Calculated properties

Q: What does GGA-PBEsol give for Zn2Ge2PAs3 in P1 (C2 atomic arrangement)?
A: The calculated band-gap energy is 0.46 eV.